DFT results

aqueous [Hf(C6H4O2)(H2O)6]²⁺, dodecahedral, singlet, ligand bound by 2 phenolic O; ligand, in any protonation state: catecholate; ωB97M-V/SMD//B3LYP-D4 with no outer waters; lowest Wiberg bond order from Hf to the ligand's phenolic O 0.66; highest Wiberg bond order from Hf to the ligand's phenolic O 0.72; lowest Wiberg bond order from Hf to water 0.33; highest Wiberg bond order from Hf to water 0.39